First-principles data

| compound | symmetry | method | θD from elastic constants [K] |
|---|---|---|---|
| TaZn3 | P-6m2 | HSE06 | 303.4 |
| Bi2Ca4SrO2 | Pmm2 | PBEsol | 279.6 |
| PtCa2O4 | Cmmm | BEEF-vdW | 410.0 |
| Ti2NiS4 | C2/m | PBEsol | 511.0 |